Simulation summary

1. Q³ α-cristobalite SiO2(101) surface (4.9 SiOH nm⁻²), band of the wag of SiH2 bonded to two O (mixed with the Si-O stretch of OH bonded to Si; one mode per cell) at the reacting site after the step O-SiH2I* + H2O → O-SiH2(OH)* + HI (earlier: SiH2I2 binds at O-H and loses I as HI), 1.6 nm² cell: DFT (PBEsol) (remark: not checked against measurements; the product may have lower forms; rough, from few k-points) IR band intensity per simulation cell (sum over both field directions parallel to the surface) 350 km/mol
2. clean (0001) surface of ruthenium, band of the symmetric N-C stretch of CH3 bonded to N (one mode per cell) at the reacting site before the step NMe2* → MeN=CH2* + H* (earlier: NMe2 is adsorbed alone), 1.0 nm² cell: rev-vdW-DF2 (remark: not checked against measurements) IR intensity per cell with the field normal to the surface 5.1 km/mol
3. Si(111), with one OH on each top Si atom, band of the antisymmetric deformation of CH3 bonded to Si (6 modes per cell) at the reacting site after the step O-H* + SiMe3(NMe2) → O-SiMe3* + HNMe2, 1.2 nm² cell: DFT (PBEsol) (remark: not checked against measurements; an idealized termination; the product may have lower forms) IR intensity per cell with the field normal to the surface 12 km/mol
4. α-Al2O3(0001) (hydroxylated, bridging OH: 15.3 nm⁻²), band of the bend of OH bonded to two Al and Hf (the higher in wavenumber of 2 such; 2 modes per cell) at the reacting site before the step O-H* + O-Hf(OH)3* → (O)2Hf(OH)2* + H2O (earlier: HfCl4 binds at O-H and loses Cl as HCl, then H2O replaces the grafted group's Cl with OH, releasing HCl (three times)), 1.4 nm² cell: r2SCAN+rVV10 (remark: not checked against measurements) IR intensity per cell with the field normal to the surface 80 km/mol
5. (0001) surface of β-Si3N4 bearing 6.0 NH2 and 6.0 NH per square nanometer, band of the Si-N stretch of NH2 bonded to Si (mixed with the motion of the slab's own bonds; the higher in wavenumber of 2 such; 3 modes per cell) at the reacting site after the step Ru(dmbd)(CO)3 → Ru(dmbd)(CO)2* + CO (dmbd = 2,3-dimethylbutadiene), 1.5 nm² cell: rev-vdW-DF2 (remark: not checked against measurements; the product may have lower forms) IR intensity per cell with the field normal to the surface 40 km/mol
6. OH-terminated monoclinic HfO2(001) (7.6 bridging OH nm⁻²), band of the antisymmetric Hf-O stretch of O bonded to three Hf (the highest in wavenumber of 3 such; one mode per cell) at the reacting site before the step O-H* + (O)2HfCl2* → (O)3HfCl* + HCl (earlier: HfCl4 binds at O-H and loses Cl as HCl, then the grafted group loses Cl as HCl to another O-H; one surface proton had also moved), 1.1 nm² cell: DFT (PBEsol) (remark: not checked against measurements) IR intensity per cell with the field normal to the surface 84 km/mol
7. bare GaAs(110) surface, band of the symmetric Si-C stretch of CH3 bonded to Si (one mode per cell) at the reacting site after the step SiMe3(NMe2) → SiMe3* + NMe2*, 1.4 nm² cell: r2SCAN+rVV10 (remark: not checked against measurements; the product may have lower forms) IR intensity per cell with the field normal to the surface 3.8 km/mol
8. clean (110) surface of molybdenum, band of the C-C stretch of CH2 bonded to C and two Mo (mixed with the wag of CH2 bonded to C and two Mo; one mode per cell) at the reacting site after the step Et* → CH2=CH2* + H* (earlier: Et is adsorbed alone), 1.1 nm² cell: rev-vdW-DF2 (remark: not checked against measurements; the product may have lower forms) IR intensity per cell with the field normal to the surface 0.5 km/mol
9. W(110), with half a layer of O in threefold hollows (2×1), band of the rock of CH3 bonded to Si (mixed with the antisymmetric Si-C stretch of CH3 bonded to Si; the 2nd highest in wavenumber of 3 such; 2 modes per cell) at the reacting site after the step SiMe3(NMe2) → SiMe3* + NMe2*, 1.1 nm² cell: rev-vdW-DF2 (remark: not checked against measurements; the product may have lower forms) IR intensity per cell with the field normal to the surface 2.5 km/mol
10. OH-terminated amorphous InGaZnO4 (6.9 OH nm⁻²), band of the symmetric Zr-O stretch of OH bonded to In and Zr (one mode per cell) at the reacting site after the step O-ZrCl3* + H2O → O-ZrCl2(OH)* + HCl (earlier: ZrCl4 binds at O-H and loses Cl as HCl), 1.2 nm² cell: DFT (PBEsol) (remark: not checked against measurements; one small patch, and a learned potential made the glass; other bonds also changed, which the equation doesn't show; the product may have lower forms; less sure, as it couples to atoms that were held) IR intensity per cell with the field normal to the surface 2.1 km/mol
11. bare GaN(10-10) surface, band of the symmetric C-H stretch of CH3 bonded to Si (the higher in wavenumber of 2 such; 2 modes per cell) at the reacting site after the step SiMe3(NMe2) → SiMe3* + NMe2*, 1.0 nm² cell: rev-vdW-DF2 (remark: not checked against measurements; the product may have lower forms) IR intensity per cell with the field normal to the surface 10 km/mol
12. (2×1)-reconstructed Ge(100) surface with each dimer capped by one OH and one H and all OH on the same side of the row, band of the skeletal bend at N bonded to two C and Hf (mixed with the skeletal bend at Hf bonded to three N and O; rock of CH3 bonded to C; 2 modes per cell) at the reacting site after the step O-H* + Hf(NEtMe)4 → O-Hf(NEtMe)3* + HNEtMe, 1.3 nm² cell: r2SCAN+rVV10 (remark: not checked against measurements; the product may have lower forms) IR intensity per cell with the field normal to the surface 4.1 km/mol
13. bare anatase TiO2(101), band of the Mo-O stretch of O bonded to Mo and Ti (one mode per cell) at the reacting site after the step MoO2Cl2 → MoO2Cl* + Cl*, 1.2 nm² cell: DFT (PBEsol) (remark: not checked against measurements; the product may have lower forms; rough, from few k-points) IR band intensity per simulation cell (sum over both field directions parallel to the surface) 330 km/mol
14. H-saturated Si0.5Ge0.5(100)-(2×1) with one H per dimerized surface atom, band of the Ge-H stretch of GeH bonded to Ge and two Si (one mode per cell) at the reacting site after the step Si-H* + Hf(NEtMe)4 → Si-Hf(NEtMe)3* + HNEtMe, 1.2 nm² cell: DFT (PBEsol) (remark: not checked against measurements; one random arrangement of the alloy; the product may have lower forms) IR intensity per cell with the field normal to the surface 23 km/mol
15. OH-terminated monoclinic ZrO2(001) (7.5 bridging OH nm⁻²), band of the symmetric Mo-O stretch of O bonded to Mo and two Zr (mixed with the skeletal bend at Zr bonded to seven O; skeletal bend at Zr bonded to six O; one mode per cell) at the reacting site after the step O-H* + MoO2Cl2 → O-MoO2Cl* + HCl, 1.1 nm² cell: DFT (PBEsol) (remark: not checked against measurements; the product may have lower forms; less sure, as it couples to atoms that were held) IR intensity per cell with the field normal to the surface 77 km/mol
16. H2S/zb-ZnS(110) (one molecule per top-layer Zn, 1/3 dissociated into SH and H), band of the wag of SH2 bonded to Zn (the highest in wavenumber of 3 such; one mode per cell) at the reacting site after the step S-H* + MoO2Cl2 → S-MoO2Cl* + HCl, 1.2 nm² cell: DFT (PBEsol) (remark: not checked against measurements; the product may have lower forms) IR intensity per cell with the field normal to the surface 0.4 km/mol